rhombohedral ScNbP$_{2}$ in R$\bar{3}$m, no. 166, lattice parameters set to ScZrP$_{2}$ values
functional: HSE06
remark: without LO-TO splitting
top zone-centre optical mode: 344 1/cm

orthorhombic KSrPdAg in Amm2, no. 38
functional: PBEsol
remark: without LO-TO splitting
top zone-centre optical mode: 151 1/cm

rhombohedral LuHBr in R$\bar{3}$m, no. 166
functional: r2SCAN+D3(BJ)
lowest zone-center optical phonon frequency (negative if imaginary): 57.95 1/cm

tetragonal Sc$_{3}$NiZn$_{2}$ in P4/mmm, no. 123
functional: r2SCAN
volume per atom: 17.5 Å³ per atom